## Zn2Cd2STe3 in C2
r²SCAN results
mean clamped-ion dielectric constant: 7.290
direction-averaged n(0): 2.700

## GaCu2BTe3Se in P1, triclinic
GGA-PBEsol results
remark: doubtful
mean clamped-ion dielectric constant: 12.86
direction-averaged n(0): 3.586

## In2S2Se in I4_1md, tetragonal
AK13 results
mean clamped-ion dielectric constant: 4.051
direction-averaged n(0): 2.013
optical birefringence (extraordinary minus ordinary): -0.036

## ScLuB2O6 in R-3, rhombohedral, using the LuAlB2O6 cell parameters
GGA-PBEsol results
mean clamped-ion dielectric constant: 3.802
direction-averaged n(0): 1.950
optical birefringence (extraordinary minus ordinary): -0.088

## RbLiCdS2 in I-4m2
r²SCAN results
mean clamped-ion dielectric constant: 4.094
direction-averaged n(0): 2.023
optical birefringence (extraordinary minus ordinary): -0.152

## K4AuICl2 in P2/m
r²SCAN results
mean clamped-ion dielectric constant: 2.777
direction-averaged n(0): 1.666

## CaTlO6Br in P312, on the lattice of CaTlO6I
PBEsol+D3(BJ) results
remark: doubtful
mean clamped-ion dielectric constant: 4.692
direction-averaged n(0): 2.166

## SrSbO2Cl in Cmcm, orthorhombic
r²SCAN+D3(BJ)-ATM results
mean clamped-ion dielectric constant: 3.857
direction-averaged n(0): 1.964

## GaAlNa2Te4 in I-42m, tetragonal
r²SCAN+D3(BJ)-ATM results
remark: doubtful
mean clamped-ion dielectric constant: 7.368
direction-averaged n(0): 2.714

## rock-salt BaO in Fm-3m, +2.4% biaxial strain in the (001) plane
r²SCAN results
mean clamped-ion dielectric constant: 3.855
direction-averaged n(0): 1.963
optical birefringence (extraordinary minus ordinary): 0.026
experiment: unstrained BaO (Fm-3m): electronic permittivity = 3.9 (square of refractive index), refractive index = 1.98 (at 589 nm, made by fusion)

## TlCsTeSe4 in Cm, monoclinic
r²SCAN results
remark: doubtful
mean clamped-ion dielectric constant: 8.198
direction-averaged n(0): 2.863

## Pb2HgI2Cl2 in Cm, monoclinic
SOGGA11 results
mean clamped-ion dielectric constant: 4.760
direction-averaged n(0): 2.182

## PbK2SeTe in P2_1/m, monoclinic
r²SCAN results
mean clamped-ion dielectric constant: 5.028
direction-averaged n(0): 2.242

## Pd2P4S5O7 in P1, triclinic
GGA-PBEsol results
mean clamped-ion dielectric constant: 5.229
direction-averaged n(0): 2.287

## MgCd5S4Se2 in Pmm2, orthorhombic
r²SCAN+D3(BJ)-ATM results
mean clamped-ion dielectric constant: 5.409
direction-averaged n(0): 2.326

## In2GaP3 in Cmc21
GGA-PBEsol results
remark: doubtful
mean clamped-ion dielectric constant: 10.82
mean phonon thermal conductivity κ_ph at a temperature of 300 K: 31.49 W/(m K)
orientation-averaged phonon thermal conductivity at room temperature for isotopically pure material: 32.09 W/(m K)
direction-averaged n(0): 3.289